Simulation summary

crystal, symmetry, method, result
Hf6P2N, C2/m, r²SCAN, elongation of the equilibrium morphology 1.09; flatness of the equilibrium crystal shape 1.08; surface area fraction of the dominant form on the equilibrium crystal shape 36 %; Wulff-shape surface energy Σγ_hkl A_hkl/ΣA_hkl 1.94 J/m^2; formation energy of a 5-nanometer particle -0.912 eV per atom; Wulff crystal sphericity 0.93
Gd2TiO5, "Pnma, no. 62", r2SCAN+rVV10, elongation of the equilibrium morphology 1.172; flatness of the equilibrium crystal shape 1.11; surface area fraction of the dominant form on the equilibrium crystal shape 48 %; Wulff-shape surface energy Σγ_hkl A_hkl/ΣA_hkl 1.19 J/m^2; formation energy of a 5-nanometer particle -3.578 eV per atom; Wulff crystal sphericity 0.89
Y3Au3Sb4, "I-43d, no. 220", r²SCAN, shear modulus μ 42 GPa; modulus of elasticity in tension 109 GPa
Ba6Bi3O2, "I4/mmm, no. 139", r2SCAN+rVV10, volume 36.3 Å^3/atom